Relaxed structures from a DFT study of Al substituting for Si at the coincidence interface of Si-terminated CoSi2(111) with β-Si3N4(0001)

They can include metastable forms and reference structures, such as a clean host or a free molecule. Learned potentials proposed many of the starting structures, and made any amorphous part.

A slab (AlCo20N32Si63), relaxed in r2SCAN with the first 26 atoms held:
116
Lattice="7.5171 0 0 -3.7586 6.51 0 0 0 38.84" pbc="T T F"
Si 0.153 2.648 15.513
N -0.004 4.341 15.516
Si -1.548 5.051 15.513
Si 1.383 5.323 15.513
N 2.367 0.247 15.559
N 6.115 1.93 15.559
N 2.783 4.335 15.559
N 0.917 2.176 16.954
N -2.339 4.626 16.954
N 1.41 6.22 16.954
Si 2.268 1.125 17.071
Si 5.404 1.406 17.071
N 3.755 2.171 17.07
Si 3.593 3.981 17.071
Si 0.194 2.171 18.574
Si -1.982 5.254 18.574
Si 1.775 5.597 18.574
Si 3.755 2.171 18.934
Co 1.993 0.845 19.334
Co 5.784 1.308 19.334
Co 3.487 4.359 19.334
Co -0.004 4.341 19.508
Si 7.513 0.001 20.088
Si 3.926 0.006 20.184
Si 1.795 3.105 20.184
Si 5.544 3.401 20.184
N -0.775 4.052 6.291
Al 0.122 5.655 6.321
Si 0.011 2.538 6.607
Si 2.368 6.094 6.668
N 6.329 1.315 6.811
N 3.565 4.86 6.802
N -1.464 6.494 6.825
Si -2.165 4.936 6.945
N 3.719 2.113 8.023
Si 2.299 1.11 8.115
N 0.99 2.269 8.129
Si 5.298 1.416 8.225
N 1.33 6.184 8.194
Si 3.582 3.818 8.275
N -2.321 4.269 8.502
Si 0.19 2.619 9.644
N 2.305 0.22 9.653
N 6.156 1.852 9.667
N -0.001 4.316 9.723
N 2.748 4.314 9.693
Si 1.362 5.316 9.686
Si -1.554 5.002 9.784
Si 2.369 1.137 11.13
Si 5.338 1.464 11.147
N 0.978 2.142 11.126
N 3.762 2.152 11.104
N 1.393 6.265 11.14
Si 3.556 3.856 11.168
N -2.406 4.581 11.216
N 2.37 0.228 12.616
N 6.139 1.922 12.611
Si 0.193 2.63 12.595
N -0.011 4.333 12.615
N 2.751 4.327 12.625
Si -1.579 5.027 12.644
Si 1.366 5.35 12.61
Si 2.376 1.159 14.087
Si 5.326 1.478 14.087
N 0.971 2.148 14.064
N 3.759 2.168 14.091
Si 3.563 3.867 14.094
N -2.397 4.59 14.086
N 1.405 6.278 14.066
Si 1.888 1.033 21.673
Si 5.676 1.131 21.672
Si 3.699 4.362 21.671
Si -0.005 4.347 21.768
Co 3.808 0.014 22.447
Co 7.512 0.003 22.444
Co 1.856 3.209 22.443
Co 5.599 3.304 22.446
Si -0.037 2.171 23.226
Si 3.755 2.174 23.223
Si 1.892 5.402 23.227
Si -1.869 5.459 23.228
Si -0.006 0.011 24.754
Si 3.763 0.012 24.758
Si -1.89 3.273 24.755
Si 1.868 3.255 24.753
Co -0.014 2.18 25.512
Co 3.752 2.185 25.523
Co -1.884 5.442 25.521
Co 1.882 5.426 25.519
Si 1.868 1.101 26.283
Si 5.634 1.092 26.282
Si -0.005 4.348 26.287
Si 3.757 4.354 26.306
Si -0.01 2.187 27.81
Si 3.75 2.197 27.823
Si -1.892 5.441 27.821
Si 1.88 5.438 27.818
Co 1.883 1.098 28.584
Co 5.617 1.094 28.583
Co -0.007 4.37 28.588
Co 3.754 4.358 28.63
Si -0.007 0.026 29.357
Si 3.75 0.017 29.409
Si -1.879 3.265 29.357
Si 1.867 3.268 29.357
Si 1.869 1.11 30.868
Si 5.632 1.109 30.867
Si -0.007 4.36 30.874
Si 3.751 4.364 30.926
Co -0.008 0.049 31.633
Co -1.865 3.264 31.632
Co 1.851 3.265 31.633
Co 3.75 0.025 31.715
Si 3.752 2.208 32.258
Si -1.9 5.439 32.261
Si 1.884 5.44 32.263

A slab (Co20N32Si64), relaxed in r2SCAN with the first 26 atoms held:
116
Lattice="7.5171 0 0 -3.7586 6.51 0 0 0 38.84" pbc="T T F"
Si 0.153 2.648 15.513
N -0.004 4.341 15.516
Si -1.548 5.051 15.513
Si 1.383 5.323 15.513
N 2.367 0.247 15.559
N 6.115 1.93 15.559
N 2.783 4.335 15.559
N 0.917 2.176 16.954
N -2.339 4.626 16.954
N 1.41 6.22 16.954
Si 2.268 1.125 17.071
Si 5.404 1.406 17.071
N 3.755 2.171 17.07
Si 3.593 3.981 17.071
Si 0.194 2.171 18.574
Si -1.982 5.254 18.574
Si 1.775 5.597 18.574
Si 3.755 2.171 18.934
Co 1.993 0.845 19.334
Co 5.784 1.308 19.334
Co 3.487 4.359 19.334
Co -0.004 4.341 19.508
Si 7.513 0.001 20.088
Si 3.926 0.006 20.184
Si 1.795 3.105 20.184
Si 5.544 3.401 20.184
N -0.792 4.253 6.254
N 3.463 4.675 6.737
N 6.342 1.459 6.794
Si -0.253 2.874 6.914
Si -2.201 4.897 6.887
N 1.256 0.094 7.037
Si 3.186 6.34 7.156
N 3.618 1.975 7.979
Si 2.071 1.144 8.127
N 0.951 2.511 8.143
Si 5.258 1.415 8.208
Si 3.523 3.713 8.221
N 1.777 6.237 8.272
N -2.358 4.193 8.473
N 2.175 0.244 9.641
N 6.136 1.95 9.679
Si 0.153 2.751 9.7
N 2.743 4.203 9.7
N -0.008 4.455 9.708
Si -1.616 5.013 9.747
Si 1.461 5.33 9.677
Si 2.338 1.146 11.124
Si 5.357 1.469 11.148
N 3.762 2.111 11.117
N 0.97 2.197 11.133
N 1.471 6.267 11.141
Si 3.558 3.815 11.169
N -2.414 4.566 11.208
N 2.337 0.233 12.605
N 6.14 1.94 12.623
Si 0.188 2.652 12.611
N 2.753 4.305 12.628
N -0.011 4.355 12.614
Si -1.588 5.03 12.632
Si 1.386 5.351 12.604
Si 2.372 1.158 14.083
Si 5.327 1.477 14.087
N 0.973 2.155 14.069
N 3.758 2.162 14.098
Si 3.565 3.862 14.095
N -2.396 4.589 14.085
N 1.414 6.277 14.065
Si 1.884 1.031 21.672
Si 5.675 1.13 21.671
Si 3.698 4.362 21.671
Si -0.006 4.345 21.768
Co 3.806 0.011 22.446
Co 7.509 0.002 22.446
Co 1.854 3.206 22.443
Co 5.599 3.301 22.446
Si -0.038 2.167 23.227
Si 3.754 2.171 23.22
Si 1.891 5.397 23.227
Si -1.872 5.455 23.227
Si 3.76 0.005 24.757
Si 7.509 0.004 24.757
Si 1.867 3.25 24.756
Si 5.624 3.267 24.758
Co -0.016 2.174 25.517
Co 3.75 2.174 25.517
Co -1.884 5.438 25.517
Co 1.876 5.422 25.515
Si 1.868 1.095 26.286
Si 5.629 1.086 26.285
Si -0.008 4.347 26.288
Si 3.755 4.348 26.285
Si -0.011 2.187 27.82
Si 3.749 2.187 27.823
Si -1.887 5.444 27.821
Si 1.873 5.441 27.819
Co 1.87 1.101 28.586
Co 5.627 1.098 28.587
Co -0.008 4.354 28.587
Co 3.753 4.353 28.586
Si 3.748 0.01 29.374
Si 7.509 0.011 29.376
Si 1.871 3.268 29.374
Si 5.631 3.265 29.375
Si 1.87 1.109 30.889
Si 5.63 1.109 30.889
Si -0.008 4.364 30.89
Si 3.75 4.364 30.889
Co -0.009 0.023 31.665
Co 3.749 0.023 31.661
Co -1.887 3.278 31.662
Co 1.871 3.278 31.662
Si -0.008 2.191 32.319
Si 3.751 2.191 32.316
Si -1.888 5.446 32.318
Si 1.87 5.447 32.319
